{"compound": "F on a 3-fold site in a 3.2 nm HfO2 film over a 1.22 nm SiO2 interfacial layer with a +0.2 V dipole layer", "method": "DFT (PBEsol)", "equivalent oxide thickness [nm]": 1.94}